Task: estimate the HSE06 result for the (100) surface of LaScP (I4/mmm) (4.2 Å film).
Answer: theoretical energy gap 0.00 eV

Q: What does r2SCAN give for monoclinic InGaAl₂N₃P (Cm)?
A: The theoretical energy gap is 0.24 eV.

Q: What does LDA give for the (101) surface of La2NiAl4Ge2 (I4/mmm) (16.6 Å film)?
A: The theoretical energy gap is 0.00 eV.

Q: What does HSE06+D3(BJ) give for monoclinic Y₂ScH₃I₆ (Cm)?
A: The theoretical energy gap is 3.18 eV.